r2SCAN gives Ta-for-Al substitution at the Σ5 (310)[001] symmetric tilt grain boundary in IrAl of CsCl type (solute on the Al site 2.0 Å away from the interface plane, boundary area of 0.85 nm² per solute atom) (remark: not checked against measurements) a ΔE_seg from a substitutional site in bulk IrAl (negative = attractive) of -1.44 eV.